Simulation summary

When the Al–Ga exchange defect in ordered Ga$_{0.25}$Al$_{0.75}$N in No. 8 (charge: 0) is calculated with DFT-r2SCAN, the energy required to interchange two atoms on nearby lattice sites is -0.04 eV.